Calculated properties

compound, symmetry, case, functional, formation enthalpy [eV atom⁻¹], measured
KMnH3, P6_3/mmc, -, r2SCAN, -0.2, -
CrGe2O6, P4_2/mnm, -, r2SCAN+U, -1.9, -
CeMn2Si2, I4/mmm, -, r2SCAN, -0.6, -
Cs2ZrO3 (caesium zirconate), Cmcm, -, r2SCAN0, -2.7, -
La2MnC6Sb, R3m, -, r2SCAN+rVV10, -0.3, -
SrLaTe2, Pnma, -, PBE, -1.6, -
orthorhombic perovskite ScVO3, -, -, r2SCAN, -3.2, -
La3Ti2N5I2, Cmmm, -, r2SCANh, -1.9, -
BaSrScZr2N5, Imm2, -, r2SCAN, -1.4, -
BOF, Pca21, no spin, r2SCAN+rVV10, -2.8, "B3O3F3 (phase not stated): formation enthalpy -2454 kJ/mol (298.15 K, solution calorimetry)"
YbTaO4 (ytterbium orthotantalate), C2/c, -, r2SCAN, -3.4, -
RbYP2O6, P-31c, -, r2SCAN, -2.8, -
Ba3Ir4Pb4, I-43m, -, r2SCAN, -0.3, -
BrCl (bromine chloride), P2, -, r2SCAN+rVV10, 0.0, -
PaSiO4, I4_1/amd, -, r2SCAN, -3.4, -
beta-Cu(HCO2)2, -, -, r2SCAN, -0.9, -